Simulation summary

| Crystal | Symmetry | Functional | Calculated band gap E$_g$ [eV] |
|---|---|---|---|
| Sn$_3$SrS$_4$ | Pm | DFT-HSE06 | 1.18 |